Nb3V2W2 (space group C2/m) | r²SCAN | electrons per atom (filled shells, Nb 4d): 4.3 | band centre from the Fermi level (filled shells, Nb 4d): -1.91 eV | electrons per atom (filled shells, V 3d): 3.9 | band centre from the Fermi level (filled shells, V 3d): -1.28 eV | electrons per atom (filled shells, W 5d): 5.0 | band centre from the Fermi level (filled shells, W 5d): -2.20 eV
La3Pd2AgIn3 (space group P-62m) | r²SCAN | interband ε2 (0.5 eV): 33 | interband ε2 (0.75 eV): 29 | interband ε2 (1 eV): 31 | interband ε2 (1.25 eV): 37 | interband ε2 (1.5 eV): 29 | interband ε2 (2 eV): 21